Computed values

ZrTi2PtO [#140]; HISS; density of electronic states g(E) within roughly 0.2 eV on either side of the Fermi level: 0.421 states/eV per atom
HfTiMnPt [P4mm]; DFT (PBEsol); density of electronic states g(E) within roughly 0.2 eV on either side of the Fermi level: 0.655 states/eV per atom; average electron speed at the Fermi level: 3.802 10⁵ m/s